First-principles data

Within r2SCAN+rVV10, free-standing HfO2(111) (cubic P-43m parent phase, thickness of 5 cation layers) (at +1.5% biaxial strain, bare, held to its symmetry) (remark: not checked against measurements; keeps its phase only while its symmetry is held; the k-mesh can miss a band edge) is found to have an electron affinity (from the bulk band edge, polarization's positive face) of 2.73 eV and an electron affinity (from the bulk band edge, polarization's negative face) of 2.69 eV.
A Si atom (in Cl2HSi; bonded to H and 2 Cl, and to Ta of the surface) of reacted SiHCl3 (split into Cl2HSi (on Ta) and Cl (on Ta)) on structurally distorted (100)-oriented cubic TaN with a bare surface (coverage 0.65 × 10¹⁴ cm⁻²) was studied in r2SCAN on r2SCAN+rVV10 geometries (remark: the thin slab distorts; the surface is metastable, as it has a lower form; other products may be lower), where its Bader charge of Si (ground state) equals 1.56 e, its Bader charge of Si (with the core hole, counting its charge) equals 0.81 e and its adsorbate's gain of Bader electrons with the core hole (which overstates the charge transfer) equals 0.97.
A surface Ti atom (bonded to 5 N, and to O of the adsorbate; 0.1 Å above the adsorbate-free surface's top heavy atom) beside intact adsorbed benzaldehyde on clean TiN(100) surface (coverage 0.86 × 10¹⁴ cm⁻²) was studied in r2SCAN+rVV10, where its shortest bond length Ti-N equals 2.10 Å, its longest bond length Ti-N equals 2.25 Å and its bond length Ti-O (to the adsorbate) equals 1.95 Å.
Within rev-vdW-DF2, the reaction Cu(cod)* → Cu(cyclo[CH2CH2CHCHCH2CHCHCH])* + H* on Al-terminated θ-CuAl2(001) (cod: 1,5-cyclooctadiene) (remark: the barrier may be too low, as DFT didn't follow the whole path) is found to have a C-H distance in the transition state (breaking bond) of 1.54 Å, a magnitude of the transition state's imaginary frequency (rigid slab) of 1024 cm-1, a net Bader charge on the adsorbate in the transition state of -1.38 e and a zero-point correction to the forward barrier of -0.16 eV.
An O atom (neighbours Ga at 1.85 Å (which has 3 O), Ga at 1.87 Å (4 O), In at 2.45 Å (5 O); 2.32 Å from the defect) at an O vacancy holding one H (charge 0; as H on metal; the missing O was bonded to 3 In and 1 Ga; nearest metals In at 1.8 Å, In at 2.4 Å, Ga at 2.5 Å, In at 3.5 Å and In at 3.6 Å) in amorphous multicomponent oxide with In, Ga and Zn cations in a mole ratio of 2:1:1 was studied in LAK on r2SCAN geometries (remark: a learned potential made the glass; this form is never the stable one in HSE06), where its net s spin on the atom (in its PAW sphere) equals 0.004 electrons and its net p spin on the atom (in its PAW sphere) equals 0.077 electrons.
An O atom (of a hydroxyl; neighbours In at 2.12 Å (which has 7 O), In at 2.18 Å (6 O); H at 0.992 Å; 0.99 Å from the defect) at interstitial H (charge +1; as a hydroxyl; nearest metals In at 2.4 Å, In at 2.8 Å, Zn at 2.8 Å, In at 2.8 Å and In at 2.9 Å) in amorphous multicomponent oxide with In, Ga and Zn cations in a mole ratio of 3:1:1 was studied in LAK on r2SCAN geometries (remark: such values missed their lab check; a learned potential made the glass; the sign means little, as η is near 1), where its quadrupole coupling C_Q of ¹⁷O equals -4.89 MHz and its field-gradient asymmetry η equals 0.79.
An O atom (neighbours Ga at 1.83 Å (which has 4 O), Zn at 1.91 Å (4 O), Zn at 1.97 Å (4 O); 2.53 Å from the defect) at an O vacancy (charge 0; the missing O was bonded to 2 In and 2 Zn; nearest metals In at 1.6 Å, In at 1.9 Å, Zn at 2.4 Å, Zn at 3.1 Å and Ga at 3.6 Å) in low-density a-InGaZnO4 model with ρ = 5.53 g·cm⁻³ was studied in HSE06 ΔSCF on r2SCAN geometries (remark: not checked against measurements; a learned potential made the glass), where its core-level O 1s binding-energy shift (relative to its element's mean in the defect-free film) equals -0.02 eV.
An O atom (bonded to 4 In; 3.45 Å from the defect) at an O vacancy holding one H (charge -1; as H on metal; the missing O was bonded to 3 In; nearest metals In at 1.5 Å, In at 2.1 Å, In at 2.4 Å, Zn at 2.4 Å and In at 3.6 Å) in amorphous In-Zn oxide (In:Zn = 2:1) was studied in HSE06 on r2SCAN geometries (remark: such values missed their lab check; a learned potential made the glass; it may ionize in a larger cell; metals trap two of the electrons, and in HSE06 such forms are almost never as stable as charge +1; includes a lasting rearrangement of the glass), where its quadrupole coupling C_Q of ¹⁷O equals -1.78 MHz.
Within B2GP-PLYP-D3(BJ)//ωB97X-D3(BJ), gaseous ZrCpMe3 (name: (cyclopentadienyl)trimethylzirconium) (remark: not checked against measurements) is found to have a vertical ionization energy of 8.83 eV, an adiabatic ionization energy of 8.10 eV, an adiabatic electron affinity of 0.02 eV and an anion vertical detachment energy of 0.55 eV.
Within ωB97M-V//r2SCAN+rVV10, the reaction In* + 3 F* + HCl(g) → In vacancy + InF2Cl(g) + HF(g) at a top In atom (originally bonded to 6 F) on InF3 (01-12) surface (in-plane supercell area: 1.17 nm2) (remark: r2SCAN+rVV10 missed its lab check on which materials etch) is found to have an overall reaction energy per atom removed of 4.22 eV.
Al-doped polar orthorhombic Hf0.5Zr0.5O2 (Pca2₁) with Al on 12.5% of cation sites and charge-compensating vacancies on 3.12% of O sites ((111) thin film under 0% epitaxial strain, equal biaxial, one Hf14Zr14Al4O62 SQS supercell, single-domain, Cartesian 1 along the longest lattice vector of the polar cell, 3 along +P with fluorite as the zero of polarization) was studied in r2SCAN+rVV10 (remark: not checked against measurements; the polar phase is strongly distorted; a more distorted form of the stress-free polar phase is lower; linear only in small strains), where its elastic constant C11 equals 306 GPa, its elastic constant C22 equals 376 GPa, its elastic constant C33 equals 355 GPa, its elastic constant C23 equals 121 GPa, its elastic constant C13 equals 94 GPa and its elastic constant C12 equals 124 GPa.
Within transition-state theory with Eckart tunneling on PBE0-D3(BJ)//ωB97X-D3(BJ), Si(CH3)3(N(CH3)2) + BH3 → SiH(CH3)2(N(CH3)2) + BH2CH3 (gas phase, ligand exchange) (remark: not checked against measurements) is found to have a log10 of the rate constant in cm³ molecule⁻¹ s⁻¹ (100 °C, high-pressure limit) of -18.2, a log10 of the rate constant in cm³ molecule⁻¹ s⁻¹ (200 °C, high-pressure limit) of -17.5, a log10 of the rate constant in cm³ molecule⁻¹ s⁻¹ (300 °C, high-pressure limit) of -17.0 and a log10 of the rate constant in cm³ molecule⁻¹ s⁻¹ (400 °C, high-pressure limit) of -16.6.
Within optB88-vdW//rev-vdW-DF2, the decomposition of adsorbed TiBr4 to adsorbed TiBr3 and adsorbed Br on silicon-terminated C54 TiSi2(111) with 17.6 preadsorbed titanium atoms per square nanometer (periodic surface cell of 1.36 square nanometres) (remark: the same calculation in rev-vdW-DF2 missed its lab check on clean surfaces' barriers) is found to have an energy of the transition state relative to the gas-phase reactant of -5.90 eV.
Within DD-PBE0 on HSE06 geometries, Si on Hf's site in HfSiO4 (I41/amd) (charge +1, spin 1/2, about C1 symmetry, nucleus: Si with 5 O at 1.74 to 1.87 Å and 1 Si at 2.54 Å, part of the defect, 3.05 Å from the atom with the most spin) (remark: a lower, rearranged state exists; the isotropic part lacks core polarization) is found to have an isotropic ²⁹Si hyperfine coupling a of 0.71 MHz and an axial ²⁹Si hyperfine coupling b (A∥ = a + 2b) of -0.41 MHz.
Within r2SCAN+rVV10, a capacitor stack at 0 V (film: wurtzite AlN (0001), both electrodes: Zr (0001)) (8 cation planes thick, hcp Zr strained to fit the film, single domain, at the interface that the polarization points toward) (remark: not checked against measurements; an electrode reconstructed; an interface reacted) is found to have a distance from the film's outermost cations to the electrode's first plane of 2.46 Å, a buckling of the electrode's first plane of 0.00 Å, a Bader charge of the nearer half of the electrode of 3.33 e/nm², a mean Bader charge of the film's outermost N of -2.42 e and a greatest height of the film's N beyond its outermost cations of -0.62 Å.
wurtzite AlN with Ca on 8.33% of the cation sites and Ti on 8.33% of the cation sites ((0001) film at -1% biaxial strain, one quasi-random Al40Ca4Ti4N48 cell) was studied in r2SCAN+rVV10, where its volume per cation site equals 21.71 Å³, its c/a ratio equals 1.607, its mean internal parameter u equals 0.3821 and its mean in-plane stress (positive if tensile) equals -4.0 GPa.
The reaction [C2H3O2]* + Ru(acac)2(CO)2 → [C2H3O2]Ru(acac)2(CO)* + CO (Ru(acac)2(CO)2 = bis(acetylacetonato)dicarbonylruthenium) at a full inhibitor layer of acetic acid (bound by AcOH + OH* → C2H3O2* + H2O; 3.4 per nm²), less one molecule per cell, on amorphous SiO2 with 4.1 OH/nm² (1.45 nm² periodic slab model) was studied in rev-vdW-DF2//r2SCAN+rVV10 (remark: not checked against measurements; one patch of a glass that a learned potential made; the slab has a lower form), where its reaction energy (from the separated reactants to the adsorbed products) equals 0.50 eV.
the (0001) face of beta-Si3N4 bearing, per square nanometer, 6.0 F and 6.0 NH, then modified by adsorption of 1.3 HF per square nanometer (in-plane supercell area: 1.50 nm2) was studied in RPBE//r2SCAN+rVV10 (remark: a rebuilt layer, which a real surface needn't reach), where its shift of the vacuum level from the unmodified surface (against the potential deep in the slab) equals 0.07 eV.
Within PBEsol, TiO2 in its rutile form ((100) film strained 25% of the way to the lattice of IrO2, space group P42nm, the ideal rutile cell's axes) (remark: not checked against measurements; functionals disagree on whether it's polar; undoped rutile TiO2 comes out much too soft) is found to have a mean polar displacement of Ti along a of 0.000 Å, a mean polar displacement of Ti along b of 0.000 Å and a mean polar displacement of Ti along c of 0.091 Å.
Within r2SCAN ΔSCF on r2SCAN+rVV10 geometries, an S atom (bonded to H and C, and to Ru of the surface; donating an H bond to O) of intact adsorbed PhSH on O-precovered Ru(0001) (0.25 ML, hcp sites, 2×2) (coverage 0.99 × 10¹⁴ cm⁻²) (remark: not checked against measurements; at best metastable, as a reacted form is lower) is found to have a core-level S 2p3/2 binding-energy shift (relative to S bonded to H and C in gaseous PhSH, after adding the adsorbate-free surface's work function) of -0.66 eV, an initial-state part of the S 2p3/2 shift (relative to S bonded to H and C in gaseous PhSH, after adding the adsorbate-free surface's work function) of 1.95 eV and a final-state (screening) part of the S 2p3/2 shift (relative to S bonded to H and C in gaseous PhSH, after adding the adsorbate-free surface's work function) of -2.61 eV.
A surface N atom (bonded to 2 H, and to C of the adsorbate; accepting an H bond from O; 0.3 Å below the adsorbate-free surface's top heavy atom) beside reacted MeCHO (turned into C2H6NO (with NH2 from the slab, on Si)) on amorphous Si2N2O with 1.7 NH2, 3.4 OH and 3.4 NH per nm² (coverage 0.85 per nm²) was studied in PBEsol ΔSCF on r2SCAN+rVV10 geometries (remark: its lab check passed, but had no case like this; one small patch, and a learned potential made the glass; the surface is metastable, as it has a lower form; other products may be lower), where its core-level N 1s binding energy (from the vacuum level of the adsorbate-free surface, calibrated to one measured line) equals 404.13 eV and its core-level N 1s binding-energy shift (relative to the substrate's own line) equals 1.84 eV.
Within RPA+rSE@PBEsol//r2SCAN+rVV10, SiCl4 adsorbed on the hydroxylated anatase TiO2 (001) surface (4.7 terminal OH nm⁻²) (associative (non-dissociative) adsorption at 0.78 nm⁻²) (remark: not checked against measurements; probably bound too strongly, as single excitations are large; the real surface's reconstruction is left out) is found to have an adsorption energy (negative if bound) of -1.18 eV.
A C atom (bonded to 3 H and Al; one of 2 alike) of intact adsorbed AlMe2(OiPr) on hydroxyl-covered (0001) face of alpha-Al2O3 bearing 15.3 bridged OH groups per square nanometre (coverage 0.73 × 10¹⁴ cm⁻²) was studied in r2SCAN ΔSCF on r2SCAN+rVV10 geometries (remark: not checked against measurements), where its core-level C 1s binding-energy shift (relative to C bonded to 3 H and Al in gaseous AlMe2(OiPr)) equals -2.10 eV, its initial-state part of the C 1s shift (relative to C bonded to 3 H and Al in gaseous AlMe2(OiPr)) equals -1.22 eV and its final-state (screening) part of the C 1s shift (relative to C bonded to 3 H and Al in gaseous AlMe2(OiPr)) equals -0.88 eV.
Within ωB97M-V//ωB97X-D3(BJ), gaseous SiF3(NiPr2) (name: (diisopropylamino)trifluorosilane) is found to have a N 2p share of the orbital emptied by vertical ionization of 68 %, a C 2p share of the orbital emptied by vertical ionization of 18 % and a root-mean-square radius of the orbital emptied by vertical ionization of 1.6 Å.